r2SCAN+rVV10 shifted to the HSE06 gap gives SrBaRb2Br6 (space group P21/c) a refractive index at long wavelengths of 1.68, an electronic permittivity of 2.82, a refractive index at 589 nm of 1.71, a birefringence at long wavelengths of 0.007, a birefringence at 589 nm of 0.008 and a Abbe number of 36.
r2SCAN+rVV10 shifted to the HSE06 gap gives Rb5Fr3H8 (space group R-3m) a refractive index at long wavelengths of 1.70, an electronic permittivity of 2.88, a refractive index at 589 nm of 1.76, a birefringence at long wavelengths of 0.002, a birefringence at 589 nm of 0.003 and a Abbe number of 14.
r2SCAN+rVV10 shifted to the HSE06 gap predicts that C12H10Cl2N2O2 (space group P-1) has a refractive index at long wavelengths of 1.76, an electronic permittivity of 3.09, a refractive index at 589 nm of 1.80, a birefringence at long wavelengths of 0.188, a birefringence at 589 nm of 0.206 and a Abbe number of 25.
r2SCAN+rVV10 shifted to the HSE06 gap gives C7H11Cl3O (space group P-1) a refractive index at long wavelengths of 1.63, an electronic permittivity of 2.65, a refractive index at 589 nm of 1.64, a birefringence at long wavelengths of 0.114, a birefringence at 589 nm of 0.121 and a Abbe number of 57.
r2SCAN+rVV10 shifted to the HSE06 gap gives Mg2Te3 (space group C2/c) a refractive index at long wavelengths of 3.16, an electronic permittivity of 9.96, a refractive index at 589 nm of 4.23, a birefringence at long wavelengths of 0.896, a birefringence at 589 nm of 2.056 and an onset of direct absorption at 1 per μm of 2.14 eV.
r2SCAN+U shifted to the HSE06 gap gives UCmO4 (space group R-3m) a refractive index at long wavelengths of 2.28, an electronic permittivity of 5.19, a refractive index at 589 nm of 2.36, a birefringence at long wavelengths of 0.143, a birefringence at 589 nm of 0.158 and a Abbe number of 17.
r2SCAN+rVV10 shifted to the HSE06 gap gives BiGaKH (space group P3m1) a refractive index at long wavelengths of 3.47, an electronic permittivity of 12.1, a refractive index at 589 nm of 3.23, a birefringence at long wavelengths of 1.442, a birefringence at 589 nm of 0.829 and an onset of direct absorption at 1 per μm of 0.46 eV.
r2SCAN shifted to the HSE06 gap gives UBa2Li2O6 (space group R-3m) a refractive index at long wavelengths of 1.91, an electronic permittivity of 3.65, a refractive index at 589 nm of 1.95, a birefringence at long wavelengths of 0.073, a birefringence at 589 nm of 0.078 and a Abbe number of 37.
r2SCAN shifted to the HSE06 gap gives Ag2O (space group Ibam) a refractive index at long wavelengths of 2.75, an electronic permittivity of 7.58, a refractive index at 589 nm of 3.07, a birefringence at long wavelengths of 0.139, a birefringence at 589 nm of 0.557 and an onset of direct absorption at 1 per μm of 1.41 eV. Experimentally, Ag2O (Pn-3m) has a refractive index of 2.7.
r2SCAN+rVV10 shifted to the HSE06 gap predicts that SnBaNa2S4 (space group I-42m) has a refractive index at long wavelengths of 2.11, an electronic permittivity of 4.45, a refractive index at 589 nm of 2.20, a birefringence at long wavelengths of 0.001, a birefringence at 589 nm of 0.002 and a Abbe number of 16.
r2SCAN+U shifted to the HSE06 gap predicts that KGeWO5 (space group C2/c) has a refractive index at long wavelengths of 2.14, an electronic permittivity of 4.57, a refractive index at 589 nm of 1.98, a birefringence at long wavelengths of 0.345, a birefringence at 589 nm of 0.660 and an onset of direct absorption at 1 per μm of 1.31 eV.
r2SCAN shifted to the HSE06 gap predicts that Cu2YLaO2Te2 (space group P4mm) has a refractive index at long wavelengths of 2.74, an electronic permittivity of 7.53, a refractive index at 589 nm of 3.00, a birefringence at long wavelengths of 0.048, a birefringence at 589 nm of 0.097 and an onset of direct absorption at 1 per μm of 2.44 eV.
r2SCAN+rVV10 shifted to the HSE06 gap gives ZrK3S3 (space group C2/m) a refractive index at long wavelengths of 2.20, an electronic permittivity of 4.85, a refractive index at 589 nm of 2.00, a birefringence at long wavelengths of 0.482, a birefringence at 589 nm of 0.840 and an onset of direct absorption at 1 per μm of 1.17 eV.
r2SCAN shifted to the HSE06 gap gives KZn2BO3Cl2 (space group R32) a refractive index at long wavelengths of 1.55, an electronic permittivity of 2.40, a refractive index at 589 nm of 1.56, a birefringence at long wavelengths of 0.017, a birefringence at 589 nm of 0.019 and a Abbe number of 54.
r2SCAN shifted to the HSE06 gap predicts that RuNaK2F6 (space group P21/c) has a refractive index at long wavelengths of 1.50, an electronic permittivity of 2.24, a refractive index at 589 nm of 1.51, a birefringence at long wavelengths of 0.015, a birefringence at 589 nm of 0.016 and an onset of direct absorption at 1 per μm of 4.12 eV.
r2SCAN shifted to the HSE06 gap gives Rb2NpNbO6 (space group Fm-3m) a refractive index at long wavelengths of 2.18, an electronic permittivity of 4.76, a refractive index at 589 nm of 2.27, an onset of direct absorption at 1 per μm of 3.00 eV, a calculated onset above band gap of 0.47 eV and an onset of direct absorption at 10 per μm of 3.19 eV.